LC-ωPBE-D3(BJ)/SMD//B3LYP-D4 run on Si–O bond cleavage in the low-k organosilicate cluster model Si(CH3)(OH)2–OSiH3 by two HF molecules in aqueous solution, associative reaction path, 1 M etchant as a preformed complex, 3 added explicit waters (remark: this method missed its lab check) finished: activation free energy at 25 °C (largest rise from the reactants or any earlier minimum) = 70.8 kJ/mol, base-10 logarithm of the per-bond Eyring rate in s⁻¹ at 25 °C and a pre-associated etchant concentration of 1 mol L⁻¹ = 0.4
PBE0-D3(BJ)/SMD//B3LYP-D4 run on Si–N bond-breaking reaction between H2F3⁻ and a cluster mimicking silicon nitride (SiF3-NHSiH3) under aqueous conditions, explicit solvation by 3 further H2O, 1 mol dm⁻³ etchant, by an associative mechanism (remark: this method missed its lab check; ωB97M-V's Si-N barriers are far below those from measured etch rates) finished: activation free energy at 25 °C (largest rise from the reactants or any earlier minimum) = 37.0 kJ/mol, per-bond log10 TST rate (rate in s⁻¹) for 1 M etchant at T = 25 °C = 6.3
PBE0-D3(BJ)/SMD//B3LYP-D4 run on aqueous cleavage of the Si-Si bond of Si(BH3⁻)(SiH3)(OH)-SiH3 (a cluster model of silicon with boron) by HF, 1 M etchant, 3 more waters treated explicitly, associative channel, distinct from the lowest-lying path found (remark: this method missed its lab check) finished: activation free energy at 25 °C (largest rise from the reactants or any earlier minimum) = 104.7 kJ/mol
r2SCAN-D4/SMD//B3LYP-D4 run on aqueous-phase peracetic acid oxidation of the Ge-Si bond in a Ge(OH)3-SiH3 cluster representing SiGe, 3 additional explicit water molecules, 1 M etchant, single-step oxidation, alternative to the lowest pathway found (remark: this method missed its lab check; ωB97M-V's barriers for Ge and SiGe are far above those from measured etch rates) finished: activation free energy at 25 °C (largest rise from the reactants or any earlier minimum) = 70.5 kJ/mol
LC-ωPBE-D3(BJ)/SMD//B3LYP-D4 run on Si–C bond cleavage by aqueous OH⁻ in the low-k organosilicate cluster model Si(CH3)2(OH)-CH3, 1 M etchant, 3 more waters treated explicitly, associative channel, distinct from the lowest-lying path found (remark: this method missed its lab check) finished: activation free energy at 25 °C (largest rise from the reactants or any earlier minimum) = 164.0 kJ/mol
LC-ωPBE-D3(BJ)/SMD//B3LYP-D4 run on Si-N bond breaking by acid hydrolysis (H3O⁺ in water, Si3N4 cluster model SiF3-N(SiH3)2), explicit solvation by 3 further H2O, 1 mol dm⁻³ etchant, by an associative mechanism (remark: this method missed its lab check; ωB97M-V's Si-N barriers are far below those from measured etch rates) finished: activation free energy at 25 °C (largest rise from the reactants or any earlier minimum) = 65.4 kJ/mol, per-bond log10 TST rate (rate in s⁻¹) for 1 M etchant at T = 25 °C = 1.3
r2SCAN-D4/SMD//B3LYP-D4 run on attack of two HF molecules in water that cleaves the Si–O bond of Si(OSiH3)(OH)2-OSiH3 (a molecular model of SiO2), associative reaction path, 1 M etchant as a preformed complex, 3 added explicit waters (remark: this method missed its lab check) finished: activation free energy at 25 °C (largest rise from the reactants or any earlier minimum) = 55.5 kJ/mol, base-10 logarithm of the per-bond Eyring rate in s⁻¹ at 25 °C and a pre-associated etchant concentration of 1 mol L⁻¹ = 3.1
ωB97M-V/C-PCM//B3LYP-D4 run on the aqueous cleavage of the Sc-N bond of Sc(OH)2(H2O)-NHSc(OH)2(H2O) (a cluster model of ScN) by HCl, 3 further explicit waters, etchant at 1 mol/L, its parts already together, a path on which the metal first binds the new group (remark: this method missed its lab check; the metal has fewer neighbors than in many solids, so may react far more easily than its film; the metal may hold too few waters; ωB97M-V's barriers on metals are below measured ones; forms with a further bridge, which can be much lower, were left out) finished: activation free energy at 25 °C (largest rise from the reactants or any earlier minimum) = 70.8 kJ/mol, base-10 logarithm of the per-bond Eyring rate in s⁻¹ at 25 °C and a pre-associated etchant concentration of 1 mol L⁻¹ = 0.4
PBE0-D3(BJ)/SMD//B3LYP-D4 run on aqueous-phase rupture of the Ge–N linkage in Ge(OH)3-NH2, a molecular model of surface-oxidised germanium nitride, by water alone, neat H₂O, associative path, 3 added explicit H₂O (remark: this method missed its lab check) finished: activation free energy at 25 °C (largest rise from the reactants or any earlier minimum) = 37.5 kJ/mol, lg(k/s⁻¹) per bond from Eyring theory in pure H2O at 25 °C = 6.2
r2SCAN-D4/SMD//B3LYP-D4 run on the aqueous cleavage of the Si-C bond of Si(OH)3-CH2SiH3 (a cluster model of SiC or SiCO) by HF, no further explicit waters, etchant at 1 mol/L, an alternative to the lowest path found, direct path with no adduct (remark: this method missed its lab check) finished: activation free energy at 25 °C (largest rise from the reactants or any earlier minimum) = 144.1 kJ/mol
r2SCAN-D4/SMD//B3LYP-D4 run on the aqueous cleavage of the Ge-Ge bond of GeF3-GeH3 (a cluster model of germanium) by HF2⁻, 3 further explicit waters, etchant at 1 mol/L, an alternative to the lowest path found, associative path (remark: this method missed its lab check; rough, as a constrained structure stands in for a saddle; ωB97M-V's barriers for Ge and SiGe are far above those from measured etch rates) finished: activation free energy at 25 °C (largest rise from the reactants or any earlier minimum) = 114.7 kJ/mol
PBE0-D3(BJ)/SMD//B3LYP-D4 run on the aqueous cleavage of the Ge-O bond of GeH2(GeH3)-OH (a cluster model of germanium) by H3PO4, 3 further explicit waters, etchant at 1 mol/L, associative path (remark: this method missed its lab check) finished: activation free energy at 25 °C (largest rise from the reactants or any earlier minimum) = 46.3 kJ/mol, per-bond log10 TST rate (rate in s⁻¹) for 1 M etchant at T = 25 °C = 4.7
r2SCAN-D4/SMD//B3LYP-D4 run on wet-etch reaction in which aqueous HF2⁻ breaks the Si-Si bond of silicon modeled as a SiH2(OH)-SiH2SiH3 cluster, explicit solvation by 3 further H2O, 1 mol dm⁻³ etchant, by an associative mechanism (remark: this method missed its lab check) finished: activation free energy at 25 °C (largest rise from the reactants or any earlier minimum) = 52.6 kJ/mol, per-bond log10 TST rate (rate in s⁻¹) for 1 M etchant at T = 25 °C = 3.6
ωB97M-V/SMD//B3LYP-D4 run on Si-F cleavage by NH3(aq) in SiF3-F, 1 M etchant, 3 more waters treated explicitly, associative channel, distinct from the lowest-lying path found (remark: this method missed its lab check; rough, as a constrained structure stands in for a saddle) finished: activation free energy at 25 °C (largest rise from the reactants or any earlier minimum) = 75.8 kJ/mol
ωB97M-V/C-PCM//B3LYP-D4 run on aqueous cleavage of the Si-C bond of SiF-CH2 at a corner of the cage Si4(CH2)6, whose other corners bear H (a cluster model of SiC) by water, alt. to lowest path found, associative mechanism, pure H₂O, 3 additional explicit H₂O (remark: this method missed its lab check) finished: activation free energy at 25 °C (largest rise from the reactants or any earlier minimum) = 201.4 kJ/mol
r2SCAN-D4/SMD//B3LYP-D4 run on water-induced Si–H scission in the Si model cluster SiH2(SiH3)-H under aqueous conditions, alt. to lowest path found, associative mechanism, pure H₂O, 3 additional explicit H₂O (remark: this method missed its lab check) finished: activation free energy at 25 °C (largest rise from the reactants or any earlier minimum) = 112.0 kJ/mol
ωB97M-V/C-PCM//B3LYP-D4 run on the aqueous cleavage of the Si-N bond of SiF3-NHSiH3 (a cluster model of silicon nitride) by water (helped by ethylenediamine), 3 further explicit waters, etchant at 1 mol/L, an alternative to the lowest path found, associative path (remark: this method missed its lab check; rough, as a constrained structure stands in for a saddle; ωB97M-V's Si-N barriers are far below those from measured etch rates) finished: activation free energy at 25 °C (largest rise from the reactants or any earlier minimum) = 63.1 kJ/mol
LC-ωPBE-D3(BJ)/SMD//B3LYP-D4 run on aqueous cleavage of the P-O bond of PO(OH)2-OPO(OH)2 (a cluster model of phosphosilicate glass) by water (helped by H3PO4), 3 additional explicit water molecules, 1 M etchant, direct pathway without adduct formation (remark: this method missed its lab check) finished: activation free energy at 25 °C (largest rise from the reactants or any earlier minimum) = 127.3 kJ/mol, per-bond log10 TST rate (rate in s⁻¹) for 1 M etchant at T = 25 °C = -9.5
LC-ωPBE-D3(BJ)/SMD//B3LYP-D4 run on Si–Si bond cleavage by aqueous F⁻ at the (100)-like SiF2-Si edge site of the H-terminated Si10 cage cluster, explicit solvation by 3 further H2O, 1 mol dm⁻³ etchant, by an associative mechanism (remark: this method missed its lab check) finished: activation free energy at 25 °C (largest rise from the reactants or any earlier minimum) = 67.2 kJ/mol, per-bond log10 TST rate (rate in s⁻¹) for 1 M etchant at T = 25 °C = 1.0
r2SCAN-D4/SMD//B3LYP-D4 run on HF-mediated Sn–O bond scission in the SnO2 model cluster Sn(OH)3-OSn(OH)3 in water, no further explicit waters, etchant at 1 mol/L, a path on which the metal first binds the new group (remark: this method missed its lab check; the metal has fewer neighbors than in many solids, so may react far more easily than its film; the metal may hold too few waters; ωB97M-V's barriers on metals are below measured ones; forms with a further bridge, which can be much lower, were left out) finished: activation free energy at 25 °C (largest rise from the reactants or any earlier minimum) = 56.9 kJ/mol, per-bond log10 TST rate (rate in s⁻¹) for 1 M etchant at T = 25 °C = 2.8
LC-ωPBE-D3(BJ)/SMD//B3LYP-D4 run on the aqueous cleavage of the W-O bond of WO2(OH)-OWO2OH (a cluster model of WO3) by H2O2 (keeping its O-O bond), 3 further explicit waters, etchant at 1 mol/L, a path on which the metal first binds the new group (remark: this method missed its lab check; a lower path may exist; the metal has fewer neighbors than in many solids, so may react far more easily than its film; the metal may hold too few waters; ωB97M-V's barriers on metals are below measured ones; forms with a further bridge, which can be much lower, were left out) finished: activation free energy at 25 °C (largest rise from the reactants or any earlier minimum) = 63.3 kJ/mol, per-bond log10 TST rate (rate in s⁻¹) for 1 M etchant at T = 25 °C = 1.7
LC-ωPBE-D3(BJ)/SMD//B3LYP-D4 run on Ge–Ge bond rupture on HF2⁻ attack in aqueous medium (germanium represented by the cluster Ge(GeH3)(OH)2–GeH3), explicit solvation by 3 further H2O, 1 mol dm⁻³ etchant, by an associative mechanism (remark: this method missed its lab check; a lower path may exist; ωB97M-V's barriers for Ge and SiGe are far above those from measured etch rates) finished: activation free energy at 25 °C (largest rise from the reactants or any earlier minimum) = 153.5 kJ/mol, per-bond log10 TST rate (rate in s⁻¹) for 1 M etchant at T = 25 °C = -14.1
LC-ωPBE-D3(BJ)/SMD//B3LYP-D4 run on the aqueous oxidation of the Ge-Ge bond of Ge(GeH3)(OH)2-GeH3 (a cluster model of germanium) by peracetic acid, 3 further explicit waters, etchant at 1 mol/L, multistep oxidation (remark: this method missed its lab check; ωB97M-V's barriers for Ge and SiGe are far above those from measured etch rates) finished: activation free energy at 25 °C (largest rise from the reactants or any earlier minimum) = 136.3 kJ/mol, per-bond log10 TST rate (rate in s⁻¹) for 1 M etchant at T = 25 °C = -11.1
r2SCAN-D4/SMD//B3LYP-D4 run on wet-etch reaction in which aqueous OH⁻ breaks the Si-Si bond of silicon modeled as a Si(SiH3)F2-SiH3 cluster, 1 M etchant, 3 more waters treated explicitly, associative channel, distinct from the lowest-lying path found (remark: this method missed its lab check) finished: activation free energy at 25 °C (largest rise from the reactants or any earlier minimum) = 45.7 kJ/mol